Calculated properties

RhSF (space group P3m1, #156), at 300 kelvin by r2SCAN+rVV10 -> lattice thermal conductivity κL 36 W/(m·K), lattice contribution to thermal conductivity in the isotopically pure limit 36 W/(m·K), lattice thermal conductivity κL for 100 nm grains 20 W/(m·K), phonon thermal diffusivity Dph 15 mm²/s, isochoric volumetric heat capacity 2.37 MJ/(m³ K), Cv-weighted anharmonic phonon linewidth as % of frequency 0.81
Zn8TeSe7 (space group F-43m, #216), at 300 kelvin by r2SCAN -> lattice thermal conductivity κL 14 W/(m·K), lattice contribution to thermal conductivity in the isotopically pure limit 14 W/(m·K), lattice thermal conductivity κL for 100 nm grains 6.2 W/(m·K), phonon thermal diffusivity Dph 8.1 mm²/s, isochoric volumetric heat capacity 1.68 MJ/(m³ K), Cv-weighted anharmonic phonon linewidth as % of frequency 0.99
Hf2ON2 (space group I4/mmm), at 300 K by r2SCAN -> lattice thermal conductivity κL 27 W/(m·K), lattice contribution to thermal conductivity in the isotopically pure limit 27 W/(m·K), lattice thermal conductivity κL for 100 nm grains 13 W/(m·K), phonon thermal diffusivity Dph 15 mm²/s, isochoric volumetric heat capacity 1.80 MJ/(m³ K), Cv-weighted anharmonic phonon linewidth as % of frequency 1.2
La3Si2O8F (space group C2/c), at 300 K by r2SCAN -> lattice thermal conductivity κL 2.2 W/(m·K), lattice contribution to thermal conductivity in the isotopically pure limit 2.2 W/(m·K), lattice thermal conductivity κL for 100 nm grains 1.8 W/(m·K), phonon thermal diffusivity Dph 1.0 mm²/s, isochoric volumetric heat capacity 2.15 MJ/(m³ K), Cv-weighted anharmonic phonon linewidth as % of frequency 2.8
NaMgF3 (space group Pnma), at 300 K by r2SCAN -> lattice thermal conductivity κL 3.8 W/(m·K), lattice contribution to thermal conductivity in the isotopically pure limit 3.8 W/(m·K), lattice thermal conductivity κL for 100 nm grains 3.3 W/(m·K), phonon thermal diffusivity Dph 1.2 mm²/s, isochoric volumetric heat capacity 3.15 MJ/(m³ K), Cv-weighted anharmonic phonon linewidth as % of frequency 3.6
Nd3Si2O8Cl (space group Pnma, #62), at 600 kelvin by r2SCAN -> lattice thermal conductivity κL in the a direction 2.5 W/(m·K), κ_lat (b axis) 2.0 W/(m·K), c-axis lattice thermal conductivity 2.1 W/(m·K)
Cd3BeTe4 (space group P-43m, #215), at 300 kelvin by r2SCAN+rVV10 -> lattice thermal conductivity κL 4.5 W/(m·K), lattice contribution to thermal conductivity in the isotopically pure limit 4.6 W/(m·K), lattice thermal conductivity κL for 100 nm grains 2.5 W/(m·K), phonon thermal diffusivity Dph 3.6 mm²/s, isochoric volumetric heat capacity 1.26 MJ/(m³ K), Cv-weighted anharmonic phonon linewidth as % of frequency 1.2
Ba2GaSbS5 (space group Pnma, #62), at 600 kelvin by r2SCAN+rVV10 -> lattice thermal conductivity κL 0.81 W/(m·K), lattice contribution to thermal conductivity in the isotopically pure limit 0.81 W/(m·K), lattice thermal conductivity κL for 100 nm grains 0.68 W/(m·K), phonon thermal diffusivity Dph 0.53 mm²/s, isochoric volumetric heat capacity 1.52 MJ/(m³ K), Cv-weighted anharmonic phonon linewidth as % of frequency 6.3